r²SCAN+rVV10 on r²SCAN geometries gives the recoil ejection of SiH from the surface of Si0.5Ge0.5(100)-(2×1), with one H on each dimer atom (kick 50° from the outward normal at a random open azimuth to the group SiH as a whole, which has 3 Si-Ge bonds to the surface and whose Si lies 1.47 Å below the highest atom, 1.22 nm² cell at 0 K) (remark: not checked against measurements) an energy to remove a neutral SiH fragment to infinity without any relaxation of 6.67 eV.
PBEsol on r²SCAN geometries predicts that the recoil ejection of SiF3 from the surface of H-passivated Si(110) (initially one H per top-layer Si) with HF added at a coverage of 2.4 nm⁻² (kick along the outward normal to the group SiF3 as a whole, which has 1 Si-Si bond to the surface and whose Si lies 0.95 Å below the highest atom, 1.25 nm² cell at 0 K) (remark: the same calculation in r2SCAN missed its lab check on differences between elements' cohesive energies) has an energy to remove a neutral SiF3 fragment to infinity without any relaxation of 3.20 eV.
RPBE on r²SCAN geometries gives the recoil ejection of Zr from the surface of (-111) surface of monoclinic ZrO2, originally clean, then Cl-substituted (O replaced by 2 Cl, 3.0 per nm²) (kick along the outward normal to the Zr atom, which has 4 Zr-O and 2 Zr-Cl bonds to the surface and lies 2.35 Å below the highest atom, 1.33 nm² cell at 0 K) (remark: not checked against measurements; the free atom's calculated spin isn't the real one's) a ΔE for removal of neutral Zr to infinity (all atoms frozen) of 20.45 eV.
HSE06 on r²SCAN geometries predicts that the recoil ejection of AlF from the surface of fluorinated α-Al2O3(0001), with 15.3 bridging F per nm², then modified (O replaced by 2 F: 2.9 per nm²) (kick along the outward normal to the group AlF as a whole, which has 5 Al-F bonds to the surface and whose Al lies 1.35 Å below the highest atom, 1.37 nm² cell at 0 K) (remark: not checked against measurements) has an energy to remove a neutral AlF fragment to infinity without any relaxation of 13.99 eV.
HSE06 on r²SCAN geometries predicts that the recoil ejection of SiF from the surface of β-Si3N4 (0001) face with 6.0 F/nm² plus 6.0 NH/nm² (kick 50° from the outward normal at a random open azimuth to the group SiF as a whole, which has 3 Si-N bonds to the surface and whose Si lies 1.28 Å below the highest atom, 1.50 nm² cell at 0 K) (remark: not checked against measurements) has an energy to remove a neutral SiF fragment to infinity without any relaxation of 13.37 eV.
r²SCAN gives the recoil ejection of GeHCl2 from the surface of pristine Ge(100) in the p(2×2) buckled-dimer reconstruction after an uptake of 6.3 HCl nm⁻² (kick along the outward normal to the group GeHCl2 as a whole, which has 1 Ge-Ge bond to the surface and whose Ge lies 1.80 Å below the highest atom, 1.28 nm² cell at 0 K) (remark: this method missed its lab check on differences between elements' cohesive energies) an energy to remove a neutral GeHCl2 fragment to infinity without any relaxation of 2.31 eV.
r²SCAN predicts that the recoil ejection of WO from the surface of clean W(110) surface after addition of 4.7 O/nm² (kick along the outward normal to the group WO as a whole with ligands that it shared with its neighbours, which has 10 W-W, 1 W-O and 2 O-W bonds to the surface and whose W lies 1.15 Å below the highest atom, 0.85 nm² cell at 0 K) (remark: this method missed its lab check on differences between elements' cohesive energies) has an energy to remove a neutral WO fragment to infinity without any relaxation of 13.37 eV.
HSE06 on r²SCAN geometries predicts that the recoil ejection of GaF from the surface of reconstructed a-InGaZnO4 surface with OH, further modified with 0.9 HF per nm² (kick along the outward normal to the group GaF as a whole, which has 4 Ga-O bonds to the surface and whose Ga lies 1.70 Å below the highest atom, 1.16 nm² cell at 0 K) (remark: not checked against measurements; a learned potential made the glass) has an energy to remove a neutral GaF fragment to infinity without any relaxation of 8.71 eV.